LAK on r2SCAN geometries gives a Ga atom (bonded to 5 O at 1.86 to 2.21 Å) in amorphous multicomponent oxide with In, Ga and Zn cations in a mole ratio of 1:3:2 (defect-free, quenched sample 3) (remark: such values missed their lab check; a learned potential made the glass) a ⁷¹Ga quadrupolar coupling constant C_Q of 13.8 MHz. transition-state theory on optB88-vdW//r2SCAN+rVV10 predicts that the reaction O-H* + Ru(EtCp)(NC4H4) → O-Ru(EtCp)* + pyrrole (Ru(EtCp)(NC4H4) = (ethylcyclopentadienyl)(pyrrolyl)ruthenium) on a-WO₃ with 4.1 OH/nm² (W native oxide model) (1.46 nm² cell, gas at 10 Pa) (remark: r2SCAN+rVV10 missed its lab check on sticking probabilities; one patch of a glass that a learned potential made) has a log10 of the net turnover frequency in s⁻¹ at 150 °C, neglecting competing reactions of 4.2, a log10 of the net turnover frequency in s⁻¹ at 250 °C, neglecting competing reactions of 4.2, a log10 of the net turnover frequency in s⁻¹ at 350 °C, neglecting competing reactions of 4.1 and a log10 of the net turnover frequency in s⁻¹ at 450 °C, neglecting competing reactions of 4.1. PBE0-D3(BJ)//ωB97X-D3(BJ) gives the gas-phase dissociative ionization e⁻ + YF → Y⁺ + F + 2 e⁻ (remark: not checked against measurements; a ground state's spin is unsure) a thermochemical threshold at 0 K of 12.94 eV. transition-state theory with Eckart tunneling on ωB97M-V//ωB97X-D3(BJ) gives the gas-phase abstraction In(CH3)3 + Cl → In(CH2)(CH3)2 + HCl (remark: overstated, as the saddle lies below the reactants; the pair may be trapped as a complex) a common logarithm of the limiting high-pressure reaction probability per collision at 100 °C of 0.0, a common logarithm of the limiting high-pressure reaction probability per collision at 200 °C of -0.2, a common logarithm of the limiting high-pressure reaction probability per collision at 300 °C of -0.5 and a common logarithm of the limiting high-pressure reaction probability per collision at 400 °C of -0.7. transition-state theory on optB88-vdW//r2SCAN+rVV10 predicts that the reaction Hf(NMe2)4 → HfC8H24N4(H)* (in which the surface's O-H bond parts, with what it took from the surface in brackets; Hf(NMe2)4 = tetrakis(dimethylamido)hafnium) at a full inhibitor layer of pyrrole (bound by pyrrole + OH* → C4H4N* + H2O; 3.3 per nm²) on amorphous HfO₂ with 6.7 OH per 100 Å² of surface (1.19 nm² cell, gas at 10 Pa) (remark: not checked against measurements; from a constrained structure, not a true saddle; one patch of a glass that a learned potential made; the product can fall back, so it assumes a further step that takes 1 s; the top may be a constrained point on the way into the layer; with estimated vibrations) has a log10 of the net turnover frequency in s⁻¹ at 150 °C, neglecting competing reactions of 0.2, a log10 of the net turnover frequency in s⁻¹ at 250 °C, neglecting competing reactions of -3.8 and a log10 of the net turnover frequency in s⁻¹ at 350 °C, neglecting competing reactions of -6.5. r2SCAN+rVV10 on rescaled rev-vdW-DF2 geometries predicts that a δ-Ni₂Si(100) slab with one atom of its terminating Ni plane replaced by Sn (axes b < a < c) (remark: the same calculation in rev-vdW-DF2 missed its lab check on pure metals) has a segregation energy E_seg with respect to the same type of site at a depth of 4.4 Å (negative if this site is favoured) of -3.88 eV. r2SCAN predicts that cubic HfN (space group Fm3̄m, No. 225) (in tension along [100], other stresses relaxed) (remark: past the first instability in r2SCAN) has a relative change in volume ΔV/V0 under 8.8% tensile strain of 6.1 %, a relative change in volume ΔV/V0 under 10% tensile strain of 6.9 %, a relative change in volume ΔV/V0 under 11% tensile strain of 7.6 %, a relative change in volume ΔV/V0 under 12.5% tensile strain of 8.6 % and a relative change in volume ΔV/V0 under 15% tensile strain of 10.2 %. PBEsol predicts that the 4-formula-unit SrTiO₃ perovskite supercell with 1 La substituted for Sr and 1 Al for Ti (lowest arrangement found, (111) film at -2% biaxial strain, space group P1, pseudocubic axes a ≤ b ≤ c) (remark: not checked against measurements; for one orientation of the dopants; omits the quantum motion that keeps real SrTiO3 non-polar; includes local shifts around the defects) has an average polar displacement of Ti along a of 0.006 angstrom, a site-averaged Ti polar displacement δb of 0.008 angstrom and a mean Ti polar displacement along the c axis of 0.004 angstrom.